Computed values

[HSE06-D3(BJ)//r2SCAN+rVV10] clean InAs (110), neutral Bi atom on As's site, 1.57 nm² cell (remark: r2SCAN+rVV10 missed its lab check): surface segregation energy from the 6th atomic layer, negative if favorable = -0.63 eV, E_seg (layer 6 → layer 2), negative if favorable = -0.07 eV, subsurface segregation energy from layer 6 to layer 3, negative if favored = -0.11 eV, layer-6-to-layer-4 segregation energy, negative values favour segregation = -0.02 eV
[ωB97M-V//r2SCAN+rVV10] clean InP (110), neutral Ga atom on In's site, 1.47 nm² cell (remark: r2SCAN+rVV10 missed its lab check): surface segregation energy from the 6th atomic layer, negative if favorable = -0.01 eV, E_seg (layer 6 → layer 2), negative if favorable = -0.02 eV, subsurface segregation energy from layer 6 to layer 3, negative if favored = -0.01 eV, layer-6-to-layer-4 segregation energy, negative values favour segregation = -0.01 eV
[rev-vdW-DF2//r2SCAN+rVV10] clean GaAs(110) under −3.0% biaxial strain, neutral C atom on As's site, 1.27 nm² cell (remark: r2SCAN+rVV10 missed its lab check): surface segregation energy from the 6th atomic layer, negative if favorable = 0.87 eV, E_seg (layer 6 → layer 2), negative if favorable = -0.02 eV, subsurface segregation energy from layer 6 to layer 3, negative if favored = 0.18 eV, layer-6-to-layer-4 segregation energy, negative values favour segregation = -0.03 eV
[rev-vdW-DF2//r2SCAN+rVV10] clean GaP(110), neutral B atom on Ga's site, 1.25 nm² cell (remark: r2SCAN+rVV10 missed its lab check): surface segregation energy from the 6th atomic layer, negative if favorable = -0.05 eV, E_seg (layer 6 → layer 2), negative if favorable = -0.11 eV, subsurface segregation energy from layer 6 to layer 3, negative if favored = -0.06 eV, layer-6-to-layer-4 segregation energy, negative values favour segregation = -0.03 eV
[r2SCAN+rVV10] clean AlAs (110), neutral Si atom on Al's site, 1.36 nm² cell (remark: this method missed its lab check): surface segregation energy from the 6th atomic layer, negative if favorable = -0.84 eV, E_seg (layer 6 → layer 2), negative if favorable = -0.46 eV, subsurface segregation energy from layer 6 to layer 3, negative if favored = -0.37 eV, layer-6-to-layer-4 segregation energy, negative values favour segregation = -0.24 eV
[HSE06-D3(BJ)//r2SCAN+rVV10] clean GaSb(110), neutral Mg atom on Ga's site, 1.58 nm² cell (remark: r2SCAN+rVV10 missed its lab check; its electronic state is in doubt): surface segregation energy from the 6th atomic layer, negative if favorable = -0.17 eV, E_seg (layer 6 → layer 2), negative if favorable = -0.20 eV, subsurface segregation energy from layer 6 to layer 3, negative if favored = -0.02 eV, layer-6-to-layer-4 segregation energy, negative values favour segregation = -0.02 eV